HSE06 run on SrPtCuAl5 [Imm2] finished: average DOS within approximately ±0.2 eV of the Fermi level = 0.231 states/eV per atom
r2SCAN+rVV10 run on ScCoTiSi2 (010) [C2/m], 3.9 Å film finished: average DOS within approximately ±0.2 eV of the Fermi level = 0.968 states/eV per atom
PET-MAD-S 1.6 (machine-learned potential) run on La3Cu [Imm2], (100) surface, 3.6 Å film finished: γ_surf = 0.91 J/m²
GGA-PBEsol run on SrMgPdGe2 [I-4m2], (100) surface, 8.6 Å film finished: theoretical Eg = 0.00 eV
GGA-PBEsol run on NiAu4Sn10 [R-3m], (0001) surface, 19.9 Å film finished: average DOS within approximately ±0.2 eV of the Fermi level = 0.463 states/eV per atom
HSE06 run on Nb5W2Mo5 [C2/m], neutral molybdenum vacancy (next to 2 Mo and 6 Nb), 36-atom cell finished: average DOS within approximately ±0.4 eV of the Fermi level = 0.551 states/eV per atom
GGA-PBEsol run on Pd [Fm-3m], (111) surface, 17.9 Å film finished: γ_surf = 1.68 J/m² [experiment: Pd (fcc, Fm-3m): mean surface energy 2.1 J/m²]
HSE06 run on cobalt phosphoselenide (100) [P21/c], 16.6 Å film (remark: doubtful: it includes the strain energy of another functional's geometry) finished: γ_surf = 0.63 J/m²
optB88-vdW run on Sr2RuNbO6 [Fm-3m], nickel substitutional on ruthenium, 1 in 4 finished: average DOS within approximately ±0.4 eV of the Fermi level = 0.336 states/eV per atom, DOS spin polarization near EF = -35.18 %, M_tot per cell = 5.449 μ_B, largest local magnetic moment (spin contribution) = 1.451 μ_B
r²SCAN run on NbAu2 [P6/mmm], Ti substituting for Au, 1 in 18 finished: length of lattice vector a = 4.660 Å, c = 2.750 Å, average nearest-neighbor distance at the 11-coordinate dopant site = 2.871 Å, relative change in volume per atom = 0.174 %
GGA-PBEsol run on CsC [Pnma] finished: cell volume per atom = 29.9 Å³ per atom
r²SCAN run on SrCaAg3 [Cmcm], cadmium substitutional on calcium, 1 in 6 finished: average DOS within approximately ±0.4 eV of the Fermi level = 0.421 states/eV per atom
BEEF-vdW run on BaNi2Ga2 [Cmcm] finished: average DOS within approximately ±0.4 eV of the Fermi level = 0.641 states/eV per atom
PBEsol+D3 run on Ba2ZnSi2SO6 [P1], middle pair (remark: doubtful: it includes the strain energy of another functional's geometry) finished: E(pair) − E(isolated defects) = -0.233 eV
SOGGA run on W3MoS4Te4 [Cm] (remark: doubtful: it includes the strain energy of another functional's geometry) finished: formation energy per atom = -0.52 eV atom⁻¹
HSE06 run on KLiCdO2 [C2/m] finished: formation energy per atom = -1.35 eV atom⁻¹
HSE06 run on Pt3Si (100) [Pnma], 8.3 Å film (remark: doubtful: it includes the strain energy of another functional's geometry) finished: γ_surf = 1.81 J/m²
PET-OMAD-S (machine-learned potential) run on Zr2N2Te (11-20) [P63/mmc], 3.7 Å film finished: γ_surf = 1.11 J/m²
HSE06 run on La2Ag3InAl4 [P-4m2], gold substitutional on silver (5-fold site), 1 in 12 finished: average DOS within approximately ±0.4 eV of the Fermi level = 0.373 states/eV per atom
MS-B86bl run on Ca3Mg4Sc (110) [P4/mmm], 10.7 Å film finished: average DOS within approximately ±0.2 eV of the Fermi level = 0.925 states/eV per atom
r²SCAN run on Y4TeSe2 [R-3m], neutral selenium vacancy, 28-atom cell, from the pure elements finished: energy of formation = 4.58 eV
r²SCAN run on In4Al4As3Sb5 [Cm] finished: length of lattice vector a = 12.35 Å, b lattice parameter = 8.752 Å, c = 8.738 Å
GGA-PBEsol run on monoclinic lutetium sesquioxide (100), 11.2 Å film finished: IP = 5.28 eV
PET-OMAD-S (machine-learned potential) run on silver bismuth ditelluride [R-3m], neutral tellurium vacancy, 28-atom cell, from the pure elements finished: energy of formation = 1.51 eV